Within HISS, B1 niobium carbide is found to have a c44 of 215.1 GPa, a Poisson's ratio (Voigt–Reuss–Hill average) of 0.212, a longitudinal wave velocity of the polycrystalline aggregate of 9.244 km/s, a polycrystalline shear wave velocity of 5.587 km/s and a ΘD (elastic) of 828.2 K. When it is measured, the C44 is 150 GPa (rock salt, single crystal), the Poisson's ratio is 0.22 (298 K) and the Debye temperature is 761 K (calorimetric, per gram-atom of alloy, low-temperature heat capacity).
Fe6PtNi (space group Fm-3m) was studied in EAM (force field), where its c44 equals 89.63 GPa and its Poisson's ratio (Voigt–Reuss–Hill average) equals 0.375.
trigonal MgLaNi2Al2 (space group #164) was studied in MACE-MPA-0 (machine-learned potential), where its c44 equals 30.47 GPa, its Poisson's ratio (Voigt–Reuss–Hill average) equals 0.270, its longitudinal wave velocity of the polycrystalline aggregate equals 4.850 km/s, its polycrystalline shear wave velocity equals 2.723 km/s and its ΘD (elastic) equals 340.5 K.
tetragonal La2Zn5Al3 (space group #115) was studied in PET-OMat-S (machine-learned potential), where its c44 equals 44.31 GPa, its Poisson's ratio (Voigt–Reuss–Hill average) equals 0.279, its longitudinal wave velocity of the polycrystalline aggregate equals 4.552 km/s, its polycrystalline shear wave velocity equals 2.522 km/s and its ΘD (elastic) equals 306.8 K.
Within SevenNet-0 (machine-learned potential), tetragonal NaAlSiSe4 (space group #82) is found to have a c44 of 14.36 GPa, a Poisson's ratio (Voigt–Reuss–Hill average) of 0.305, a longitudinal wave velocity of the polycrystalline aggregate of 3.275 km/s, a polycrystalline shear wave velocity of 1.734 km/s and a ΘD (elastic) of 192.4 K.
Within DFT (PBEsol), Fe3Pt4Si (space group I4/mmm) (on the lattice of Fe3Co4Si) is found to have a c44 of -222.7 GPa and a largest atomic spin magnetic moment of 2.369 μ_B.
Within EAM (force field), tetragonal Mo5W4Al (space group #123) (with the lattice vectors of Ta5W4Al) is found to have a c44 of 89.45 GPa, a Poisson's ratio (Voigt–Reuss–Hill average) of 0.268, a longitudinal wave velocity of the polycrystalline aggregate of 4.796 km/s, a polycrystalline shear wave velocity of 2.700 km/s and a ΘD (elastic) of 347.3 K.
trigonal In6TeSe2S3 (space group #156) was studied in MACE-MPA-0+D3(BJ) (machine-learned potential), where its c44 equals 7.43 GPa and its Poisson's ratio (Voigt–Reuss–Hill average) equals 0.277.
Within PET-OMat-S (machine-learned potential), KMn4As3 (space group P4/mmm) (remark: doubtful: it relaxed to a cell whose proportions differ from the given one's by over 8%) is found to have a c44 of 22.17 GPa, a Poisson's ratio (Voigt–Reuss–Hill average) of 0.246, a longitudinal wave velocity of the polycrystalline aggregate of 3.769 km/s, a polycrystalline shear wave velocity of 2.187 km/s and a ΘD (elastic) of 271.0 K.
Within PET-OMat-S (machine-learned potential), tetragonal Sr4GeTeSe4 (space group #87) is found to have a c44 of 19.00 GPa, a Poisson's ratio (Voigt–Reuss–Hill average) of 0.245, a longitudinal wave velocity of the polycrystalline aggregate of 3.993 km/s, a polycrystalline shear wave velocity of 2.320 km/s and a ΘD (elastic) of 244.0 K.
Within MACE-MPA-0 (machine-learned potential), Sc2GeN (space group P63/mmc) is found to have a c44 of 76.50 GPa, a Poisson's ratio (Voigt–Reuss–Hill average) of 0.247, a longitudinal wave velocity of the polycrystalline aggregate of 6.661 km/s, a polycrystalline shear wave velocity of 3.861 km/s and a ΘD (elastic) of 511.9 K.
tetragonal CuHg2GaTe4 (space group #82) was studied in DFT (PBEsol), where its c44 equals 26.42 GPa, its Poisson's ratio (Voigt–Reuss–Hill average) equals 0.326, its longitudinal wave velocity of the polycrystalline aggregate equals 3.214 km/s, its polycrystalline shear wave velocity equals 1.631 km/s and its ΘD (elastic) equals 174.4 K.
cubic LiAg3HfTe4 (space group #215) was studied in r2SCAN meta-GGA, where its c44 equals 10.99 GPa, its Poisson's ratio (Voigt–Reuss–Hill average) equals 0.322, its longitudinal wave velocity of the polycrystalline aggregate equals 2.689 km/s, its polycrystalline shear wave velocity equals 1.377 km/s and its ΘD (elastic) equals 147.1 K.
Within SevenNet-l3i5 (machine-learned potential), trigonal InGa5AsSb5 (space group #156) is found to have a c44 of 15.83 GPa, a Poisson's ratio (Voigt–Reuss–Hill average) of 0.247, an empirical Vickers hardness estimate of 2.675 GPa, a longitudinal wave velocity of the polycrystalline aggregate of 3.130 km/s, a polycrystalline shear wave velocity of 1.815 km/s and a ΘD (elastic) of 194.0 K.
Within MACE-MPA-0 (machine-learned potential), trigonal InMnVF6 (space group #149) is found to have a c44 of 6.39 GPa, a Poisson's ratio (Voigt–Reuss–Hill average) of 0.349, a longitudinal wave velocity of the polycrystalline aggregate of 3.693 km/s, a polycrystalline shear wave velocity of 1.777 km/s and a ΘD (elastic) of 226.0 K.
tetragonal Y2TiCoSi2 (space group #115) was studied in PET-OMat-S (machine-learned potential), where its c44 equals 43.10 GPa, its Poisson's ratio (Voigt–Reuss–Hill average) equals 0.307, its longitudinal wave velocity of the polycrystalline aggregate equals 5.583 km/s, its polycrystalline shear wave velocity equals 2.944 km/s and its ΘD (elastic) equals 368.0 K.
tetragonal Hf5As4 (space group #87) was studied in PET-OMAD-S (machine-learned potential), where its c44 equals 40.05 GPa, its Poisson's ratio (Voigt–Reuss–Hill average) equals 0.316, its longitudinal wave velocity of the polycrystalline aggregate equals 3.556 km/s, its polycrystalline shear wave velocity equals 1.846 km/s and its ΘD (elastic) equals 220.4 K.
hexagonal Y3PdNiCuAl3 (space group #174) was studied in SevenNet-0 (machine-learned potential), where its c44 equals 22.24 GPa, its Poisson's ratio (Voigt–Reuss–Hill average) equals 0.410, its longitudinal wave velocity of the polycrystalline aggregate equals 4.465 km/s, its polycrystalline shear wave velocity equals 1.744 km/s and its ΘD (elastic) equals 219.2 K.
trigonal ordered InP0.5Sb0.5 (space group #156) was studied in DFT (PBEsol), where its c44 equals 19.36 GPa, its Poisson's ratio (Voigt–Reuss–Hill average) equals 0.306, its empirical Vickers hardness estimate equals 3.449 GPa, its longitudinal wave velocity of the polycrystalline aggregate equals 3.917 km/s, its polycrystalline shear wave velocity equals 2.071 km/s and its ΘD (elastic) equals 222.3 K.
rhombohedral Ni3Al3Si (space group #166) was studied in PET-OMat-S (machine-learned potential), where its c44 equals 69.61 GPa, its Poisson's ratio (Voigt–Reuss–Hill average) equals 0.275, its longitudinal wave velocity of the polycrystalline aggregate equals 6.943 km/s, its polycrystalline shear wave velocity equals 3.867 km/s and its ΘD (elastic) equals 545.2 K.
Within MACE-MPA-0 (machine-learned potential), InCuO (space group R-3m) (remark: doubtful: it relaxed to a cell whose proportions differ from the given one's by over 8%) is found to have a c44 of 2.22 GPa and a Poisson's ratio (Voigt–Reuss–Hill average) of 0.444.
Within MACE-MPA-0 (machine-learned potential), LaIrFeB2 (space group I-4m2) is found to have a c44 of 43.48 GPa, a Poisson's ratio (Voigt–Reuss–Hill average) of 0.260, a longitudinal wave velocity of the polycrystalline aggregate of 4.534 km/s, a polycrystalline shear wave velocity of 2.581 km/s and a ΘD (elastic) of 349.0 K.
Within SevenNet-0 (machine-learned potential), hexagonal LiSr2AgP2 (space group #187) is found to have a c44 of 18.11 GPa, a Poisson's ratio (Voigt–Reuss–Hill average) of 0.311, a longitudinal wave velocity of the polycrystalline aggregate of 4.334 km/s, a polycrystalline shear wave velocity of 2.268 km/s and a ΘD (elastic) of 265.2 K.
Mg6SnAl (space group P4/mmm) (on the lattice of Mg6GaAl) was studied in r2SCAN meta-GGA (remark: doubtful: the k-mesh, or the interpolation on it, may be too coarse), where its c44 equals 28.14 GPa.